Simulation summary

NaTaSeS (P-6m2) by PET-OMAD-S+D3(BJ) (machine-learned potential) → cell volume per atom 17.7 Å³ per atom